When the reaction Mg(N2H4)* + 2 Cl* → Mg vacancy + MgCl2(N2H4)(g) at a top Mg atom (originally bonded to 5 Cl) on MgCl2(10-14) (1.56 nm² cell) is calculated with rev-vdW-DF2//r²SCAN+rVV10 (remark: not checked against measurements), the desorption energy of the etch product is 2.88 eV.